- Al₂Fe₃Si in P6₃/mmc: PBEsol+DMFT largest paramagnetic-state d-shell local moment at long times 0.972 Bohr magnetons, max. d-shell μ_inst 1.904 Bohr magnetons
- ordered Ga₀.₆Al₀.₄P₀.₈Sb₀.₂ in R3m: MACE-MPA-0 (machine-learned potential) lowest Γ-point phonon frequency excluding acoustic modes (imaginary reported as negative) 42.95 1/cm
- PtIr₃ in I4/mmm, (1 0 0) surface, 7.7 Å film: GGA-PBEsol γ_surf 3.02 J/m^2
- Re₆Cs₄Se₁₃ in C2/c, substitutional Mo on the Re site (site 2 of 3), 1 in 12: AM05 (remark: doubtful: it includes the strain energy of another functional's geometry) ΔE_sub -0.37 eV
- InCs₃Br₄ in I4/mmm: r²SCAN electron effective mass 0.69 m_e
- Fe₃Ta in Pm3̄m: GGA-PBEsol electronic DOS in a window of about ±0.4 eV centered on the Fermi energy 1.212 states/eV per atom, spin polarization near the Fermi level -33.60 %, maximum spin magnetic moment on a single atom 1.035 Bohr magnetons, magnetocrystalline anisotropy energy (positive for an easy axis) 0.000 meV/atom, MCA energy density (+ easy axis, − easy plane) 0.000 MJ/m³, orbital magnetic moment of the most magnetic element 0.048 Bohr magnetons
- Ga₆InP₇ in Imm2, neutral P monovacancy (site 1 of 4), 28-atom cell: HSE06 calculated largest spacing between adjacent energy levels near the Fermi level 0.686 eV, calculated gap between the highest occupied and lowest unoccupied levels 0.000 eV
- TiLu₂O₅ in Cmcm: MACE-MPA-0+D3(BJ) (machine-learned potential) formation energy from the elements -3.66 eV/atom